DFT results

With r²SCAN + spin-orbit coupling, we obtain for O3SnSr (P2_1/m) a spin splitting of the valence band of 0.00 meV, a linear spin-splitting coefficient for holes of 0.00 eV Å, a spin-splitting energy ΔE (CB) of 0.00 meV and a conduction-band spin-splitting coefficient α of 0.00 eV Å.
Calculations on RbK2AgO (P4/mmm) with r²SCAN + spin-orbit coupling yield a spin splitting of the valence band of 0.00 meV, a linear spin-splitting coefficient for holes of 0.00 eV Å, a spin-splitting energy ΔE (CB) of 0.00 meV and a conduction-band spin-splitting coefficient α of 0.00 eV Å.
Calculations on CsKPdS2 (Imm2) with r²SCAN + spin-orbit coupling yield a spin splitting of the valence band of 0.00 meV, a linear spin-splitting coefficient for holes of 0.10 eV Å and a spin-splitting energy ΔE (CB) of 14 meV.
With r²SCAN + spin-orbit coupling, we obtain for K2ZrI6 (R-3) a spin splitting of the valence band of 0.00 meV, a linear spin-splitting coefficient for holes of 0.00 eV Å, a spin-splitting energy ΔE (CB) of 0.00 meV and a conduction-band spin-splitting coefficient α of 0.00 eV Å.
Calculations on KSrHgSb (F-43m) with r²SCAN + spin-orbit coupling yield a spin splitting of the valence band of 0.00 meV, a spin-splitting energy ΔE (CB) of 0.00 meV and a conduction-band spin-splitting coefficient α of 0.28 eV Å.
Calculations on Al2Se3 (Pnma) with r²SCAN + spin-orbit coupling yield a spin splitting of the valence band of 0.00 meV, a linear spin-splitting coefficient for holes of 0.00 eV Å, a spin-splitting energy ΔE (CB) of 0.00 meV and a conduction-band spin-splitting coefficient α of 0.00 eV Å.
With r²SCAN + spin-orbit coupling, we obtain for BaMoO4 (I4_1/amd) a spin splitting of the valence band of 0.00 meV, a linear spin-splitting coefficient for holes of 0.00 eV Å, a spin-splitting energy ΔE (CB) of 0.00 meV and a conduction-band spin-splitting coefficient α of 0.00 eV Å.
With r²SCAN + spin-orbit coupling, we obtain for P2Rb2Sn (Ibam) a spin splitting of the valence band of 0.00 meV, a linear spin-splitting coefficient for holes of 0.00 eV Å, a spin-splitting energy ΔE (CB) of 0.00 meV and a conduction-band spin-splitting coefficient α of 0.00 eV Å.
With r²SCAN + spin-orbit coupling, we obtain for As2Cs2O7Sr (C2/c) a spin splitting of the valence band of 0.00 meV, a linear spin-splitting coefficient for holes of 0.00 eV Å, a spin-splitting energy ΔE (CB) of 0.00 meV and a conduction-band spin-splitting coefficient α of 0.00 eV Å.
With r²SCAN + spin-orbit coupling, we obtain for Br3IrTe6 (R-3c) a spin splitting of the valence band of 0.00 meV, a linear spin-splitting coefficient for holes of 0.00 eV Å, a spin-splitting energy ΔE (CB) of 0.00 meV and a conduction-band spin-splitting coefficient α of 0.00 eV Å.
Calculations on InO4P (C222_1) with r²SCAN + spin-orbit coupling yield a spin splitting of the valence band of 1 meV and a spin-splitting energy ΔE (CB) of 0.00 meV.
With r²SCAN + spin-orbit coupling, we obtain for C7H14ClNS2Sn (P-1) a spin splitting of the valence band of 0.00 meV, a linear spin-splitting coefficient for holes of 0.00 eV Å, a spin-splitting energy ΔE (CB) of 0.00 meV and a conduction-band spin-splitting coefficient α of 0.00 eV Å.
With r²SCAN + spin-orbit coupling, we obtain for Na3P4 (R-3c) a spin splitting of the valence band of 0.00 meV, a linear spin-splitting coefficient for holes of 0.00 eV Å, a spin-splitting energy ΔE (CB) of 0.00 meV and a conduction-band spin-splitting coefficient α of 0.00 eV Å.
With r²SCAN + spin-orbit coupling, we obtain for C10H16ClNO4 (P2_1/m) a spin splitting of the valence band of 0.00 meV, a linear spin-splitting coefficient for holes of 0.00 eV Å, a spin-splitting energy ΔE (CB) of 0.00 meV and a conduction-band spin-splitting coefficient α of 0.00 eV Å.
Calculations on BrF4Fr (Immm) with r²SCAN + spin-orbit coupling yield a spin splitting of the valence band of 0.00 meV, a linear spin-splitting coefficient for holes of 0.00 eV Å, a spin-splitting energy ΔE (CB) of 0.00 meV and a conduction-band spin-splitting coefficient α of 0.00 eV Å.
Calculations on BaI6O18Zr (P-1) with r²SCAN + spin-orbit coupling yield a spin splitting of the valence band of 0.00 meV, a linear spin-splitting coefficient for holes of 0.00 eV Å, a spin-splitting energy ΔE (CB) of 0.00 meV and a conduction-band spin-splitting coefficient α of 0.00 eV Å.
Calculations on Cd2H2O6S (P2_1/c) with r²SCAN + spin-orbit coupling yield a spin splitting of the valence band of 0.00 meV, a linear spin-splitting coefficient for holes of 0.00 eV Å, a spin-splitting energy ΔE (CB) of 0.00 meV and a conduction-band spin-splitting coefficient α of 0.00 eV Å.
Calculations on Br2Cs (I4/mmm) with r²SCAN + spin-orbit coupling yield a spin splitting of the valence band of 0.00 meV, a linear spin-splitting coefficient for holes of 0.00 eV Å, a spin-splitting energy ΔE (CB) of 0.00 meV and a conduction-band spin-splitting coefficient α of 0.00 eV Å.
With r²SCAN + spin-orbit coupling, we obtain for NbP2S8 (P-4n2) a spin splitting of the valence band of 0.00 meV and a spin-splitting energy ΔE (CB) of 0.00 meV.
Calculations on O5Pb3S (Cmc2_1) with r²SCAN + spin-orbit coupling yield a spin splitting of the valence band of 6 meV, a spin-splitting energy ΔE (CB) of 9 meV and a conduction-band spin-splitting coefficient α of 0.19 eV Å.
With r²SCAN + spin-orbit coupling, we obtain for Tl2TeCl6 (Fm-3m) a spin splitting of the valence band of 0.00 meV, a linear spin-splitting coefficient for holes of 0.00 eV Å, a spin-splitting energy ΔE (CB) of 0.00 meV and a conduction-band spin-splitting coefficient α of 0.00 eV Å.
Calculations on GeNa2Rh2Se6 (C2/m) with r²SCAN + spin-orbit coupling yield a spin splitting of the valence band of 0.00 meV, a linear spin-splitting coefficient for holes of 0.00 eV Å, a spin-splitting energy ΔE (CB) of 0.00 meV and a conduction-band spin-splitting coefficient α of 0.00 eV Å.
With r²SCAN + spin-orbit coupling, we obtain for F7NaRb2Zn2 (I4/mmm) a spin splitting of the valence band of 0.00 meV, a linear spin-splitting coefficient for holes of 0.00 eV Å, a spin-splitting energy ΔE (CB) of 0.00 meV and a conduction-band spin-splitting coefficient α of 0.00 eV Å.
Calculations on C5H13ClN2O (P2_1) with r²SCAN + spin-orbit coupling yield a spin splitting of the valence band of 9 meV and a spin-splitting energy ΔE (CB) of 0.00 meV.
Calculations on B5Bi3O12 (Pnma) with r²SCAN + spin-orbit coupling yield a spin splitting of the valence band of 0.00 meV, a linear spin-splitting coefficient for holes of 0.00 eV Å, a spin-splitting energy ΔE (CB) of 0.00 meV and a conduction-band spin-splitting coefficient α of 0.00 eV Å.
Calculations on Cs2CuH4Li (Fddd) with r²SCAN + spin-orbit coupling yield a spin splitting of the valence band of 0.00 meV, a linear spin-splitting coefficient for holes of 0.00 eV Å, a spin-splitting energy ΔE (CB) of 0.00 meV and a conduction-band spin-splitting coefficient α of 0.00 eV Å.
Calculations on SnS2 (Fd-3m) with r²SCAN + spin-orbit coupling yield a spin splitting of the valence band of 0.00 meV, a linear spin-splitting coefficient for holes of 0.00 eV Å, a ΔSO (conduction band) of 0.007 eV, a spin-splitting energy ΔE (CB) of 0.00 meV and a conduction-band spin-splitting coefficient α of 0.00 eV Å.
With r²SCAN + spin-orbit coupling, we obtain for O6Se2Ti (P2_1/c) a spin splitting of the valence band of 0.00 meV, a linear spin-splitting coefficient for holes of 0.00 eV Å, a spin-splitting energy ΔE (CB) of 0.00 meV and a conduction-band spin-splitting coefficient α of 0.00 eV Å.
With r²SCAN + spin-orbit coupling, we obtain for Ge4K2O7 (P-3m1) a spin splitting of the valence band of 0.00 meV, a linear spin-splitting coefficient for holes of 0.00 eV Å, a spin-splitting energy ΔE (CB) of 0.00 meV and a conduction-band spin-splitting coefficient α of 0.00 eV Å.
With r²SCAN + spin-orbit coupling, we obtain for K3O5Tc (P3_121) a spin splitting of the valence band of 3 meV and a spin-splitting energy ΔE (CB) of 2 meV.
Calculations on AcCsS4Ti (P2_1/m) with r²SCAN + spin-orbit coupling yield a spin splitting of the valence band of 0.00 meV, a linear spin-splitting coefficient for holes of 0.00 eV Å, a spin-splitting energy ΔE (CB) of 0.00 meV and a conduction-band spin-splitting coefficient α of 0.00 eV Å.
Calculations on scheelite-type AsLaO4 with r²SCAN + spin-orbit coupling yield a spin splitting of the valence band of 0.00 meV, a linear spin-splitting coefficient for holes of 0.00 eV Å, a spin-splitting energy ΔE (CB) of 0.00 meV and a conduction-band spin-splitting coefficient α of 0.00 eV Å.